First-principles data

Task: estimate the r2SCAN result for Si2S3O (C2, no. 5).
Answer: Debye temperature (elastic) 408.0 K

Q: What does PBEsol give for the Nb-Mo-Ru compound Nb6Mo5Ru (Immm, no. 71)?
A: The Debye temperature (elastic) is 415.9 K.

Task: estimate the PET-MAD-S 1.6 (machine-learned potential) result for Y4GaScN6 (yttrium gallium scandium nitride) (C2/m, no. 12).
Answer: Debye temperature (elastic) 548.6 K

Task: estimate the MACE-MPA-0 (machine-learned potential) result for FeCd6 (Cmcm).
Answer: Debye temperature (elastic) 160.4 K

Task: estimate the PBEsol result for CaLaPTe (R3m, no. 160).
Answer: Debye temperature (elastic) 279.5 K

Q: What does MACE-MPA-0 (machine-learned potential) give for HfTiZr2O2 (hafnium titanium zirconium oxide) (Pm, no. 6)?
A: The Debye temperature (elastic) is 412.3 K.

Task: estimate the PBEsol result for the Mn-Co-Zn compound Mn2CoZn (F-43m, no. 216) (remark: doubtful).
Answer: Debye temperature (elastic) 434.8 K

Q: What does PBEsol give for Sn3SiO8 (Immm, no. 71)?
A: The Debye temperature (elastic) is 560.9 K.

Q: What does PET-MAD-S 1.6 (machine-learned potential) give for Ga2Mg3Bi3 (Fmmm)?
A: The Debye temperature (elastic) is 160.3 K.

Task: estimate the PBEsol result for BaZnSe2 (barium zinc selenide) (P42/m, no. 84).
Answer: Debye temperature (elastic) 175.5 K

Task: estimate the PBEsol result for the Nb-Co-Ir-Pb compound Nb2CoIrPb2 (P-4m2, no. 115).
Answer: Debye temperature (elastic) 273.9 K

Q: What does PBEsol give for the Mg-Pd-Zn compound MgPd2Zn (P4/mmm, no. 123)?
A: The Debye temperature (elastic) is 326.4 K.

Task: estimate the LDA result for NiSbAs (Pmn21, no. 31).
Answer: Debye temperature (elastic) 332.9 K

Task: estimate the r2SCAN result for Ca2MgPAs (Cmc21, no. 36).
Answer: Debye temperature (elastic) 391.4 K

Q: What does PBEsol give for the Pt-Pd-Zn compound Pt4Pd5Zn (Pmmm, no. 47)?
A: The Debye temperature (elastic) is 270.8 K.

Q: What does HSE06 give for AcLaTl2Te2Se2 (P2/m, no. 10)?
A: The Debye temperature (elastic) is 160.3 K.

Q: What does PBEsol give for CaAuZn2 (Cmcm)?
A: The Debye temperature (elastic) is 216.1 K.

Task: estimate the r2SCAN result for the Ti-Co-Cu compound TiCoCu2 (Fmmm, no. 69).
Answer: Debye temperature (elastic) 422.5 K

Q: What does r2SCAN give for the V-Au compound V5Au (P2/m, no. 10)?
A: The Debye temperature (elastic) is 398.9 K.

Task: estimate the HSE06 result for Ba4AgAuO4F2 (C2/m, no. 12).
Answer: Debye temperature (elastic) 175.5 K

Q: What does HSE06 give for LaInZnTe3 (lanthanum indium zinc telluride) (P21/m, no. 11)?
A: The Debye temperature (elastic) is 151.8 K.

Task: estimate the PBEsol result for the Mn-Co compound MnCo3 (R-3m, no. 166) (remark: doubtful).
Answer: Debye temperature (elastic) 592.4 K

Task: estimate the PBEsol result for La5RuSn2 (Pbam).
Answer: Debye temperature (elastic) 195.5 K

Task: estimate the SevenNet-0 (machine-learned potential) result for the Pt-Ag-Hg-Cu compound PtAg2Hg2Cu3 (Pmmm, no. 47).
Answer: Debye temperature (elastic) 181.2 K